- cubic GaP, N<sub>P</sub>-H<sub>i</sub> associate, charge -1, C2v symmetry, local vibrational mode: the 5th highest of 6: r2SCAN meta-GGA (remark: the cell may be too small) H→D isotope shift of the defect's harmonic vibrational frequency -7.5 1/cm, harmonic H/D frequency ratio with the defect's H replaced by D 1.015, harmonic ¹⁴N → ¹⁵N isotope shift for the defect N atom -14.9 1/cm